When 2H-WS2 (P63/mmc) with Nb on 4.17% of the W sites (7.7×10²⁰ cm⁻³) (bulk layered crystal, periodic array of neutral dopants, at the undoped r2SCAN+rVV10 lattice, no spin-orbit coupling) is calculated with HSE06 on r²SCAN+rVV10 geometries (remark: not checked against measurements), the number of free holes per dopant atom is 1 and the computed band gap E$_{g}$ of the undoped host is 1.576 eV.

When Si-site-doped SiGe (F-43m) with 3.7×10²⁰ Al atoms per cm³ (1.56% of that sublattice) (ordered alloy, neutral dopants in a periodic supercell, undoped r2SCAN lattice parameters, without SOC) is calculated with TASK on r²SCAN geometries (remark: not checked against measurements), the number of free holes per dopant atom is 1.

We ran r2SCAN on Si (Fd-3m) with Ga on 1.85% of the Si sites (9.2×10²⁰ cm⁻³) (periodic array of neutral dopants, at the undoped r2SCAN lattice, no spin-orbit coupling) (remark: not checked against measurements) and found that its number of free holes per dopant atom is 1.

We ran LAK on r²SCAN+rVV10 geometries on hexagonal 2H-WSe$_{2}$ (P63/mmc) with W sites 2% occupied by Ta (3.2×10²⁰ dopants/cm³) (layered crystal in bulk form, neutral dopant superlattice, r2SCAN+rVV10 cell parameters of the undoped host, SOC excluded) (remark: not checked against measurements) and found that its number of free holes per dopant atom is 1.

We ran HSE06 on r²SCAN+rVV10 geometries on 2H-WS2 (P63/mmc) with V on 4.17% of the W sites (7.7×10²⁰ cm⁻³) (bulk layered crystal, periodic array of neutral dopants, at the undoped r2SCAN+rVV10 lattice, no spin-orbit coupling) (remark: not checked against measurements) and found that its number of free holes per dopant atom is 1 and its computed band gap E$_{g}$ of the undoped host is 1.576 eV.

We ran r2SCAN on Si$_{3}$Ge in the P-4m2 structure with 2.08% substitution of Si by In (7.5×10²⁰ cm⁻³) (ordered alloy, periodic array of neutral dopants, site beside 2 Si and 2 Ge, at the undoped r2SCAN lattice, site symmetry mm2, no spin-orbit coupling) (remark: not checked against measurements; another form is close in energy, and other methods may prefer it) and found that its number of free holes per dopant atom is 1.

When Al-substituted 4H-SiC (P63mc, 6.25% of Si atoms replaced, dopant density 3.0×10²¹ cm⁻³) (ordered neutral h-site dopants, 4 C neighbors, undoped-host lattice (r2SCAN), site sym. 3m, w/o SOC) is calculated with LAK on r²SCAN geometries (remark: not checked against measurements; another form is close in energy, and other methods may prefer it), the number of free holes per dopant atom is 1.

When hexagonal 2H-WS$_{2}$ (P63/mmc) with S sites 1.56% occupied by P (5.7×10²⁰ dopants/cm³) (layered crystal in bulk form, neutral dopant superlattice, r2SCAN+rVV10 cell parameters of the undoped host, SOC excluded) is calculated with LAK on r²SCAN+rVV10 geometries (remark: not checked against measurements), the number of free holes per dopant atom is 1.

We ran TASK on r²SCAN+rVV10 geometries on 2H-WS2 (P63/mmc) with N on 1.56% of the S sites (5.7×10²⁰ cm⁻³) (bulk layered crystal, periodic array of neutral dopants, at the undoped r2SCAN+rVV10 lattice, no spin-orbit coupling) (remark: not checked against measurements) and found that its number of free holes per dopant atom is 1.

We ran TASK on r²SCAN geometries on Si (Fd-3m) with B on 1.85% of the Si sites (9.2×10²⁰ cm⁻³) (periodic array of neutral dopants, at the undoped r2SCAN lattice, no spin-orbit coupling) (remark: not checked against measurements) and found that its number of free holes per dopant atom is 1.

We ran r2SCAN on InAs (F-43m) with Ge on 6.25% of the As sites (1.1×10²¹ cm⁻³) (periodic array of neutral dopants, at the undoped r2SCAN+rVV10 lattice, no spin-orbit coupling) (remark: not checked against measurements) and found that its number of free holes per dopant atom is 1.

We ran HSE06 on r²SCAN geometries on P63mc GaN containing 1.2×10²¹ cm⁻³ of Be_Ga substitutional defects (2.78% of Ga sites) (periodically repeated neutral dopants, lattice constants fixed at the undoped r2SCAN values, no SOC) (remark: not checked against measurements) and found that its number of free holes per dopant atom is 1 and its computed band gap E$_{g}$ of the undoped host is 3.199 eV.

We ran TASK on r²SCAN geometries on Ga-site-doped GaAs (F-43m) with 3.4×10²⁰ Mg atoms per cm³ (1.56% of that sublattice) (periodically repeated neutral dopants, lattice constants fixed at the undoped r2SCAN values, no SOC) (remark: not checked against measurements) and found that its number of free holes per dopant atom is 1.

We ran LAK on r²SCAN geometries on thallium-doped germanium (Fd-3m) with a substitutional dopant concentration of 6.8×10²⁰ cm⁻³ (1.56 at.%) (periodic neutral impurities, r2SCAN lattice of the undoped host, spin-orbit coupling neglected, conduction band minimum taken at the L point) (remark: not checked against measurements) and found that its number of free holes per dopant atom is 1.

When Si$_{3}$Ge in the P-4m2 structure with 6.25% substitution of Ge by Ga (7.5×10²⁰ cm⁻³) (ordered alloy, neutral dopants in a periodic supercell, undoped r2SCAN lattice parameters, without SOC) is calculated with TASK on r²SCAN geometries (remark: not checked against measurements), the number of free holes per dopant atom is 1.

We ran LAK on r²SCAN geometries on the F-43m phase of InAs with C-for-As substitution at 6.25% of the As positions (doping level 1.1×10²¹ cm⁻³) (ordered neutral dopants, r2SCAN+rVV10 lattice parameters of the pristine host, spin-orbit coupling neglected) (remark: not checked against measurements) and found that its number of free holes per dopant atom is 1.

We ran r2SCAN on 4H-SiC (P63mc) with B on 2.78% of the Si sites (1.3×10²¹ cm⁻³) (periodic array of neutral dopants, site beside 4 C (hexagonal), at the undoped r2SCAN lattice, site symmetry 3m, no spin-orbit coupling) (remark: not checked against measurements; another form is close in energy, and other methods may prefer it) and found that its number of free holes per dopant atom is 1.

When gallium-doped silicon (Fd-3m) with a substitutional dopant concentration of 7.7×10²⁰ cm⁻³ (1.56 at.%) (periodically repeated neutral dopants, lattice constants fixed at the undoped r2SCAN values, no SOC) is calculated with HSE06 on r²SCAN geometries (remark: not checked against measurements), the number of free holes per dopant atom is 1 and the computed band gap E$_{g}$ of the undoped host is 1.142 eV.

We ran TASK on r²SCAN geometries on Ge (Fd-3m) substitutionally doped with 1.4×10²¹ cm⁻³ B (3.12 at.%) (periodic neutral impurities, r2SCAN lattice of the undoped host, spin-orbit coupling neglected, conduction band minimum taken at the L point) (remark: not checked against measurements) and found that its number of free holes per dopant atom is 1.

We ran LAK on r²SCAN geometries on hexagonal SiC (4H, P6₃mc) containing 3.8×10²⁰ Al atoms/cm³ in place of 0.781% of the Si atoms (ordered neutral h-site dopants, 4 C neighbors, undoped-host lattice (r2SCAN), site sym. 3m, w/o SOC) (remark: not checked against measurements; another form is close in energy, and other methods may prefer it) and found that its number of free holes per dopant atom is 1.

When In-site-doped InP (F-43m) with 6.1×10²⁰ Be atoms per cm³ (3.12% of that sublattice) (ordered neutral dopants, r2SCAN+rVV10 lattice parameters of the pristine host, spin-orbit coupling neglected) is calculated with HSE06 on r²SCAN geometries (remark: not checked against measurements), the number of free holes per dopant atom is 1 and the computed band gap E$_{g}$ of the undoped host is 1.393 eV.

When In-site-doped InAs (F-43m) with 2.8×10²⁰ Zn atoms per cm³ (1.56% of that sublattice) (ordered neutral dopants, r2SCAN+rVV10 lattice parameters of the pristine host, spin-orbit coupling neglected) is calculated with r2SCAN (remark: not checked against measurements), the number of free holes per dopant atom is 1.

We ran r2SCAN on 4H-SiC (P63mc) with Ga on 0.781% of the Si sites (3.8×10²⁰ cm⁻³) (periodic array of neutral dopants, site beside 4 C (hexagonal), at the undoped r2SCAN lattice, site symmetry 3m, no spin-orbit coupling) (remark: not checked against measurements; another form is close in energy, and other methods may prefer it; one dopant per cell can't show mixed charge states) and found that its number of free holes per dopant atom is 1.

When GaAs (F-43m) with Ge on 1.56% of the As sites (3.4×10²⁰ cm⁻³) (periodic array of neutral dopants, at the undoped r2SCAN lattice, no spin-orbit coupling) is calculated with r2SCAN (remark: not checked against measurements), the number of free holes per dopant atom is 1.

When Si-site-doped SiGe (F-43m) with 3.7×10²⁰ B atoms per cm³ (1.56% of that sublattice) (ordered alloy, neutral dopants in a periodic supercell, undoped r2SCAN lattice parameters, without SOC) is calculated with LAK on r²SCAN geometries (remark: not checked against measurements), the number of free holes per dopant atom is 1.

When Si3Ge (P-4m2) with B on 2.08% of the Ge sites (2.5×10²⁰ cm⁻³) (ordered alloy, periodic array of neutral dopants, at the undoped r2SCAN lattice, no spin-orbit coupling) is calculated with r2SCAN (remark: not checked against measurements), the number of free holes per dopant atom is 1.

When heavily indium-doped Si$_{3}$Ge (P-4m2) with 12.5% germanium-site substitution (1.5×10²¹ cm⁻³) (ordered alloy, neutral dopants in a periodic supercell, undoped r2SCAN lattice parameters, without SOC) is calculated with TASK on r²SCAN geometries (remark: not checked against measurements), the number of free holes per dopant atom is 1.

When In-site-doped InAs (F-43m) with 5.6×10²⁰ Zn atoms per cm³ (3.12% of that sublattice) (ordered neutral dopants, r2SCAN+rVV10 lattice parameters of the pristine host, spin-orbit coupling neglected) is calculated with LAK on r²SCAN geometries (remark: not checked against measurements), the number of free holes per dopant atom is 1.

When P63mc GaN containing 2.7×10²¹ cm⁻³ of Be_Ga substitutional defects (6.25% of Ga sites) (periodically repeated neutral dopants, lattice constants fixed at the undoped r2SCAN values, no SOC) is calculated with HSE06 on r²SCAN geometries (remark: not checked against measurements), the number of free holes per dopant atom is 1 and the computed band gap E$_{g}$ of the undoped host is 3.199 eV.

We ran HSE06 on r²SCAN+rVV10 geometries on Nb-doped 2H-MoTe$_{2}$ (P63/mmc, 12.5% of Mo sites substituted, 1.6×10²¹ cm⁻³) (layered crystal in bulk form, neutral dopant superlattice, r2SCAN+rVV10 cell parameters of the undoped host, SOC excluded) (remark: not checked against measurements) and found that its number of free holes per dopant atom is 1 and its computed band gap E$_{g}$ of the undoped host is 1.181 eV.

When Ga-site-doped GaAs (F-43m) with 6.9×10²⁰ Be atoms per cm³ (3.12% of that sublattice) (periodically repeated neutral dopants, lattice constants fixed at the undoped r2SCAN values, no SOC) is calculated with TASK on r²SCAN geometries (remark: not checked against measurements), the number of free holes per dopant atom is 1.

We ran LAK on r²SCAN geometries on the F-43m phase of GaAs with Cd-for-Ga substitution at 6.25% of the Ga positions (doping level 1.4×10²¹ cm⁻³) (periodically repeated neutral dopants, lattice constants fixed at the undoped r2SCAN values, no SOC) (remark: not checked against measurements) and found that its number of free holes per dopant atom is 1.